DFT results

We ran r2SCAN meta-GGA on rhombohedral ordered AgTa0.5Nb0.5O3 [R3] and found that its high-frequency dielectric constant is 6.04, its frequency of the lowest-lying optical mode is 66 cm-1, its highest phonon frequency at Γ with the non-analytical term correction is 908 cm-1, its greatest of the three principal refractive indices is 2.48 and its largest principal component of the Born dynamical charge on tantalum is 8.42 e.